DFT-PBEsol gives the beta-Sn (110) surface (slab thickness = 8.2 Å) a γ_surf of 0.66 J m⁻². As measured, Sn (I41/amd) has a mean surface energy of 0.685 J/m² (in Sn vapour, wire stretching).
r2SCAN+D3(BJ) predicts that a freestanding sheet of In4TeSeS2 in Pm, #6 (2L) has a conduction-band effective mass of 0.21 m_e.
PBE+D3(BJ) predicts that P on the Se site (site 1 of 4) in WSSe in P3m1, #156 (1 of 12 replaced) has a substitutional energy of 1.08 eV.
DFT-PBEsol gives the ordered W0.5Mo0.5Si (10-10) surface in P-3m1, #164 (slab thickness = 8.1 Å) an electron work function of 4.67 eV.
MACE-MPA-0 (machine-learned potential) gives a neutral B-on-Ni antisite in FeNiB in Ima2 (24-atom cell, from the pure elements) a defect formation enthalpy ΔH_f of 1.55 eV.
DFT-PBE predicts that ScInSi2O7 in C2, #5 (remark: doubtful: it includes the strain energy of another functional's geometry) has a formation energy referenced to the C2/m phases of In2Si2O7 and Sc2Si2O7 of 2.789 meV atom⁻¹.
HSE06@PBE predicts that a freestanding sheet of delta-GaSe (3L) has a conduction band minimum below the vacuum level of 3.74 eV. Experiment gives GaSe (phase not stated) an electron affinity of 3.35 eV.
DFT (r2SCAN) predicts that the C14 TaCo2 (10-10) surface (slab thickness = 12.2 Å) has an electronic DOS in a window of about ±0.2 eV centered on the Fermi energy of 1.250 states/eV per atom.
DFT-PBEsol gives the NiFe (11-20) surface in R-3m, #166 (slab thickness = 7.4 Å) an electronic DOS in a window of about ±0.2 eV centered on the Fermi energy of 1.043 states/eV per atom, a spin polarisation in the vicinity of the Fermi level of -66.44 % and a largest local magnetic moment (spin contribution) of 2.911 Bohr magnetons.
PBE+D3(BJ) gives a freestanding sheet of ordered MgI1.25Br0.75 in Cm, #8 (layer number N = 1) an enthalpy of formation of -1.43 eV per atom.
r2SCAN+D4 predicts that the CaN2 (100) surface in I4/mmm, #139 (slab thickness = 7.1 Å) (remark: doubtful: it includes the strain energy of another functional's geometry) has a γ_surf of 0.80 J m⁻².
DFT-PBEsol gives TaW3 in Cmmm, #65 (remark: without LO-TO splitting) a top zone-centre optical mode of 214 cm^-1.
DFT-PBEsol predicts that the neutral O interstitial in ordered In0.5Ga0.5N in P3m1, #156 (36-atom supercell, elemental reference states) has a defect formation enthalpy ΔH_f of 0.39 eV.
r2SCAN+D3(BJ)-ATM gives N substituting for O (next to 4 Y) in LaYO3 in P-3m1 (1 in 18) a net magnetic moment of the simulation cell (spin only) of 1 Bohr magnetons and a largest local magnetic moment (spin contribution) of 0.611 Bohr magnetons.
DFT-PBEsol gives LiFe6Ge4 in R-3m, #166 (remark: doubtful) a net magnetic moment μ of 0.97 μB per atom.
rSCAN gives neutral antisite Ti on the Y sublattice (next to 1 Ge, 4 Si and 4 Ti) in Y2Ti2GeSi in P4mm, #99 (24-site supercell) an electronic DOS in a window of about ±0.4 eV centered on the Fermi energy of 0.871 states/eV per atom.